c-BN, (C_B + V_B) complex, charge 0, spin 1, about Cs symmetry, nucleus: B with 4 N at 1.52 to 1.59 Å, 1.52 Å from the atom with the most spin, mean of 2 alike by DD-PBE0 on HSE06 geometries => isotropic component of the boron-11 hyperfine interaction -7.15 MHz, b(¹¹B) (A∥ = a + 2b) 1.42 MHz, ¹¹B nuclear quadrupole coupling eQV_zz/h -0.45 MHz, spin density integrated over the atom's Voronoi cell -0.002 electrons